Simulation summary

| compound | symmetry | case | method | result |
|---|---|---|---|---|
| Al3As2Sb | I-4m2 | +2.25% (110) biaxial strain, out-of-plane dimension fixed | DFT (r2SCAN) | average nearest-neighbor distance ⟨dNN⟩ 2.548 Å; minimum distance from Sb to its nearest neighbors 2.663 Å; largest Sb–ligand distance in the first coordination shell 2.663 Å |
| ordered HgS0.2Se0.8 | I-4 | same cell size and shape as Cd5SSe4 | DFT (r2SCAN) | average nearest-neighbor distance ⟨dNN⟩ 2.599 Å; mean bond length between the Hg site and its 4 nearest neighbours 2.634 Å |
| zinc-blende SiC | - | +1% (111) biaxial strain, out-of-plane dimension fixed | DFT (r2SCAN) | average nearest-neighbor distance ⟨dNN⟩ 1.890 Å; minimum distance from Si to its nearest neighbors 1.890 Å; largest Si–ligand distance in the first coordination shell 1.901 Å |
| MgCd2S3 | Immm | +4.5% shear strain between [010] and [001] | DFT (r2SCAN) | average nearest-neighbor distance ⟨dNN⟩ 2.659 Å; minimum distance from Mg to its nearest neighbors 2.631 Å; largest Mg–ligand distance in the first coordination shell 2.692 Å |